Simulation summary

r2SCAN molecular dynamics gives a lattice O atom given an initial recoil energy in magnesium oxide [Fm3̄m] ([-0.73 -0.14 -1] knock-on in a 184-atom cell at 0 K, 6-fold coordinated by Mg, launched 37° from the vector to a bonded neighbour, initial line of flight passing 0.6 Å from the O atom 2.9 Å ahead) (remark: this method missed its lab check in oxides) a threshold displacement energy (for any lasting damage) of 26.0 eV and a threshold displacement energy (for a Frenkel pair, not necessarily of the struck atom) of 26.0 eV. r2SCAN molecular dynamics predicts that a recoiling Al atom in Al2O3 (corundum structure, bonded to 6 O, 190-atom cell at 0 K, kicked about 3° off [0001], 46° from pointing at a bonded neighbour, on a line that passes 0.1 Å from the Al atom 2.6 Å ahead) (remark: this method missed its lab check in oxides) has a threshold displacement energy (for any lasting damage) of 26.0 eV. r2SCAN molecular dynamics gives a recoiling C atom in C [Fd-3m] (bonded to 4 C, 184-atom cell at 0 K, kicked along [-0.04 -0.73 1], 35° from pointing at a bonded neighbour, on a line that passes 0.4 Å from the C atom 2.5 Å ahead) (remark: not checked against measurements) a threshold displacement energy (for any lasting damage) of 26.0 eV and a threshold displacement energy (for a Frenkel pair, not necessarily of the struck atom) of 59.0 eV. r2SCAN molecular dynamics gives a lattice As atom given an initial recoil energy in gallium arsenide [F4̄3m] (T = 0 K, 144 atoms, CN = 4 (Ga), initial velocity along [1 0.08 0.09], 55° off the PKA→bonded neighbor vector, impact parameter b = 1.5 Å to Ga 4.5 Å ahead) (remark: not checked against measurements) a threshold displacement energy (for any lasting damage) of 13.7 eV and a threshold displacement energy (for a Frenkel pair, not necessarily of the struck atom) of 13.7 eV.